When a Mn atom occupying a Zn lattice site (MnZn) in Zn2SnO4 (#91) (at the 4a Wyckoff position with 6 O nearest neighbours, average distance 2.13 Å) is calculated with HSE (remark: this charge state isn't settled), the distance from the Mn atom to its nearest neighbour, O (charge +3) is 1.89 Å, the displacement of the Mn atom from the lattice site (charge +3) is 0.09 Å, the distance from the Mn atom to its nearest neighbour, O (charge +2) is 1.89 Å, the displacement of the Mn atom from the lattice site (charge +2) is 0.09 Å, the distance from the Mn atom to its nearest neighbour, O (charge +1) is 1.92 Å and the displacement of the Mn atom from the lattice site (charge +1) is 0.08 Å.